Computed values

When Y3As5O12 [R3] is calculated with hybrid DFT (HSE06), the calculated least direct gap is 4.90 eV, the calculated band gap with spin-orbit coupling is 4.85 eV, the density is 4.69 g/cm³ and the energy above competing phases is 39 meV/atom.

We ran DFT (r2SCAN) on AlCuCo2 [I4/mmm, #139] (remark: the magnetic order is undecided) and found that its largest atomic moment is 1.52 μB, its magnetisation is 0.71 T and its size of the spin polarisation at Fermi level is 20 %.

When CdNa2SiS4 [I-42m, #121] is calculated with hybrid DFT (HSE06), the calculated band gap is 2.95 eV.

When Al4Ir4Ba [P4/mmm, #123] is calculated with r²SCAN+rVV10, the formation energy is -0.87 eV/atom.

We ran DFT (r2SCAN) on the (210) surface of PrPt [Pnma] and found that its surface energy is 0.98 J/m2.

When a H_i center in Ga7Ni24Fe [Pm-3m, #221] is calculated with DFT (r2SCAN), the binding energy of one added H atom is 0.27 eV, the volume that one added H atom takes up is 1.9 Å³, the change of the cell's net moment with one H atom added is -0.69 μB and the net moment lost on adding one H atom is 0.69 μB.

When a neutral Cu vacancy in Na3Cu3P2 [R-3m] is calculated with DFT (r2SCAN), the change of the net moment by a vacancy is 0.64 μB.

When AlBe10Cl3F20 [C2, #5] is calculated with DFT (r2SCAN), the hole self-trapping energy is 2.33 eV and the depth of the self-trapped hole's level is 3.93 eV.